First-principles data

MgB2H2F6 (P-3) by DFT-r2SCAN -> E_f -2.53 eV per atom